Simulation summary

Crystal  System  Theory  Remark  Transition-state energy relative to the separated reactants [eV]  Barrier height measured from the adsorbed state [eV]  ETS(inhibited) − ETS(uninhibited), each at its best site [eV]
non-crystalline SiO2 with 4.1 surface OH groups per square nanometer  reaction O-H* + Mo(cht)(CO)3 → O-Mo(CO)3(cht·H)* (Mo(cht)(CO)3 = tricarbonyl(cycloheptatriene)molybdenum) at a full inhibitor layer of (dimethylamino)trimethylsilane (bound by SiMe3(NMe2) + H* → SiC3H9* + C2H7N; 2.8 per nm²), less one molecule per cell,, 1.45 nm² surface unit cell  optB88-vdW//r2SCAN+rVV10  not checked against measurements; from a constrained structure, not a true saddle; one patch of a glass that a learned potential made; the slab has a lower form  0.47  1.47  0.73